{"compound": "CuNiF6", "space_group": "No. 148", "method": "r2SCAN+U+rVV10", "bulk modulus K [GPa]": 54}
{"compound": "In4Al4SbAs7", "space_group": "No. 3", "method": "r2SCAN+rVV10", "bulk modulus K [GPa]": 66}